NbNiSi2(100) surface (P4/nmm), thickness t = 3.5 Å by HISS (remark: doubtful: it includes the strain energy of another functional's geometry) -> surface energy per unit area 2.48 J/m2